Simulation summary

When one He atom in vitreous SiO₂ (lowest-energy site in one cell, centered 3.05 Å from the nearest atom of the pristine glass, shortest contact He–O 3.05 Å) is calculated with r2SCAN+rVV10 (remark: not checked against measurements; a learned potential made the glass), the solution energy (from the free gas, negative if bound) is -0.04 eV and the zero-point correction to the solution energy is 0.01 eV.
When one N2 molecule in H-free amorphous silicon oxycarbide with 9 at.% C (Si₄₂C₁₀O₆₄ model) (lowest-energy site in one cell, centered 3.22 Å from the nearest atom of the pristine glass, shortest contact N–O 3.04 Å) is calculated with rev-vdW-DF2 on r2SCAN+rVV10 geometries (remark: not checked against measurements; the glass is a bond-switching model; for the intact gas, which may also react with the glass), the solution energy (from the free gas, negative if bound) is -0.29 eV.
When Ta on the Ti site (Ta_{Ti}) in tetragonal TiAl₃ [I4/mmm, No. 139] (chemical-potential range limited by precipitation of the pure elements or by vacancies forming spontaneously, without other compounds as competing phases) is calculated with optB86b-vdW on r2SCAN geometries (remark: not checked against measurements), the solution energy (Ti-rich, Ta from bulk Ta) is 0.26 eV and the solution energy (Al-rich, Ta from bulk Ta) is -1.35 eV.
We ran RPBE on r2SCAN geometries on interstitial Ag in amorphous TiN (seeded in the largest open-volume sites and relaxed, site-averaged) (remark: not checked against measurements; a learned potential made the glass; the glass settled further at some sites) and found that its solution energy (against bulk Ag) is 1.95 eV.
We ran r2SCAN on rescaled RPBE geometries on N in an interstitial position (Nᵢ) in cubic Ni [Fm3̄m, No. 225] (ferromagnetic state, energetically preferred site, 6-fold Ni-coordinated N, NH₃ as N source and H₂ as by-product) (remark: the same calculation in RPBE missed its lab check on heats of solution; this functional tends to overestimate metals' moments) and found that its solution energy (without zero-point energy) is 2.13 eV and its solution energy (with zero-point energy from RPBE) is 1.71 eV.
We ran PBEsol on rescaled r2SCAN geometries on the V_N–Cl complex in cubic ZrN [Fm3̄m, No. 225] (Cl adjacent to 6 Zr and 12 N, including the cost of creating the N vacancy, relative to gas-phase Cl₂ and pure nitrogen) (remark: not checked against measurements) and found that its solution energy (without zero-point energy) is 4.09 eV and its solution energy (with zero-point energy from r2SCAN) is 4.14 eV.
We ran r2SCAN on S trapped at a vacancy of Al in Al3Sc [Pm-3m] (S next to 8 Al and 4 Sc, including the vacancy's formation, S taken from H2S with release of H2, removed Al referred to the pure element) (remark: not checked against measurements) and found that its solution energy (without zero-point energy) is 0.87 eV and its solution energy (with zero-point energy) is 0.77 eV.
We ran r2SCAN+rVV10 on one Kr atom in vitreous HfSiO₄ (lowest-energy site in one cell, centered 2.59 Å from the nearest atom of the pristine glass, shortest contact Kr–O 2.82 Å) (remark: not checked against measurements; a learned potential made the glass) and found that its solution energy (from the free gas, negative if bound) is 0.22 eV and its zero-point correction to the solution energy is 0.02 eV.